First-principles data

[r²SCAN] LiSc2NbO6 (space group R3), +4.5% biaxial strain in the (0001) plane: E(ε) − E(0) = 43.87 meV atom⁻¹, direction-averaged in-plane stress σ_ip (positive for tension) = 12.84 GPa
[LDA] In2PSb (space group C2/m): V/N = 23 Å^3/atom
[r²SCAN] LaScNi4In2 (space group P-6m2), on the lattice of LaYNi4In2: basal-plane ρ_e-ph at 300 K = 23.93 uOhm cm, phonon contribution to the c-axis resistivity at 300 K = 69.07 uOhm cm, electron-phonon coupling strength λ = 0.430, electron MFP at 300 K = 5.038 nm
[LDA (VWN)] Nb4N5 (space group I4/m): calculated E_gap = 0.0 eV
[r²SCAN] Ta9Sn2Pb (space group C2/m), -3.6% biaxial strain in the (100) plane: V/N = 19 Å^3/atom
[PET-OMat-S (machine-learned potential)] MgBe2As2 (space group P-3m1): formation energy per atom = -0.3 eV per atom
[r²SCAN] BeMgCd2Te4 (space group P-42m): formation energy per atom = -0.6 eV per atom
[LDA] Rb2ScInI2Br4 (space group P-1) (remark: doubtful: it includes the strain energy of another functional's geometry): formation energy per atom = -1.7 eV per atom
[PBEsol] Al4CoNi (space group P2/m): calculated E_gap = 0.0 eV
[WC] SiSn (space group P-6m2), -2% biaxial strain in the (0001) plane: E(ε) − E(0) = 10.47 meV atom⁻¹, direction-averaged in-plane stress σ_ip (positive for tension) = -3.180 GPa
[GLLB-SC] SiN2 (space group Pa-3): calculated E_gap = 7.4 eV
[r2SCAN+D3(BJ)] BN (boron nitride) (space group F-43m), +1% uniaxial strain along [001]: E(ε) − E(0) = 1.397 meV atom⁻¹, uniaxial stress σ (positive in tension) = 7.684 GPa
[r²SCAN] CaCu2Se2 (space group P-3m1): V/N = 20 Å^3/atom
[r²SCAN] ZrTiO4 (zirconium titanate) (space group I-4m2): V/N = 13 Å^3/atom
[r²SCAN] Mg2TeSe (space group P-4m2): K_0 = 43 GPa
[HSE06] Rb2HOBr (space group P2_1/m), -0.5% uniaxial strain along [001]: calculated E_gap = 5.0 eV